Calculated properties

Formula & Symmetry & System & Method & Remark & Result \\
\hline
α-cristobalite SiO2(101) with 4.9 single silanols per nm² & - & band of the B-O stretch of O bonded to B and Si (one mode per cell) at the reacting site after the step O-SiMe3* + BCl3 → O-BCl2* + SiMe3Cl (earlier: SiMe3(NMe2) binds at O-H and loses NMe2 as HNMe2), 1.6 nm² cell & rev-vdW-DF2 & such values missed their lab check in r2SCAN+rVV10; the product may have lower forms & wave number (harmonic) 1387 cm-1 \\
amorphous HfO$_2$ with 6.7 OH/nm² & - & band of the bend of OH bonded to two Hf (mixed with the bend of OH bonded to Hf and Mo; the 3rd highest in wavenumber of 4 such; one mode per cell) at the reacting site after the step O-H* + MoO2Cl2 → O-MoO2Cl* + HCl, slab model with a cell area of 1.2 nm² & r²SCAN+rVV10 & such values missed their lab check in r2SCAN+rVV10; one small patch, and a learned potential made the glass; the product may have lower forms & wave number (harmonic) 711 cm-1; harmonic frequency ω of the deuterated analog (D for H) 528 cm-1 \\
clean Mo(110) & - & band of the Pt-C stretch of CH3 bonded to two Mo and Pt (mixed with the Pt-C stretch of CH3 bonded to Pt; one mode per cell) at the reacting site after the step Pt(MeCp)Me3 → Pt(MeCp)Me2* + Me*, slab model with a cell area of 1.1 nm² & r²SCAN+rVV10 & such values missed their lab check in r2SCAN+rVV10; other bonds also changed, which the equation doesn't show; the product may have lower forms & wave number (harmonic) 499 cm-1; harmonic frequency ω of the deuterated analog (D for H) 454 cm-1 \\
(0001)-oriented α-Al$_2$O$_3$ with a hydroxylated surface (15.3 bridging OH sites/nm²) & - & band of the O-H stretch of OH bonded to two Al (the higher in wavenumber of 2 such; 3 modes per cell) at the reacting site before the step Ru(chd)(CO)3 → Ru(chd)(CO)2* + CO (chd = 1,3-cyclohexadiene), slab model with a cell area of 1.4 nm² & GGA-PBEsol & such values missed their lab check in r2SCAN+rVV10 & mean harmonic wavenumber weighted by IR intensity 3757 cm-1 \\
otherwise Cl-terminated Si(001)-2×1 & - & band of the Si-Si stretch of SiH bonded to two Cl and Si (mixed with the motion of the slab's own bonds; symmetric Si-Cl stretch of Cl bonded to Si; one mode per cell) at the reacting site after the step SiHCl3(g) → SiHCl2* + Cl* (at the two atoms of one dimer (bare Si and bare Si)), slab model with a cell area of 2.4 nm² & rev-vdW-DF2 & the product may have lower forms; less sure, as it couples to atoms that were held & wave number (harmonic) 415 cm-1 \\
β-Si$_3$N$_4$(0001) functionalized with NH$_2$ at 6.0/nm² and NH at 6.0/nm² & - & band of the twist of SiH2 bonded to I and N (mixed with the bend of NH bonded to two Si; one mode per cell) at the reacting site after the step N-H* + SiH2I2 → N-SiH2I* + HI, slab model with a cell area of 1.5 nm² & r²SCAN+rVV10 & such values missed their lab check in r2SCAN+rVV10; the product may have lower forms & wave number (harmonic) 811 cm-1 \\
wurtzite GaN & No. 186 & $\mathrm{Be_{Ga}}$–$\mathrm{P_{N}}$ complex, charge +1, C1 symmetry, local vibrational mode: the highest of 8 & PBEsol at r²SCAN's lattice & - & wave number within the harmonic approximation 835 cm-1 \\
Ge(100)-(2×1):H,SH (one of each per dimer, SH at the same end of every dimer in a row) & - & band of the Ge-S stretch of SH bonded to Ge (2 modes per cell) at the reacting site before the step S-H* + HfCl4 → S-HfCl3* + HCl, slab model with a cell area of 1.3 nm² & r²SCAN+rVV10 & - & mean harmonic wavenumber weighted by IR intensity 376 cm-1; harmonic frequency ω of the deuterated analog (D for H) 367 cm-1 \\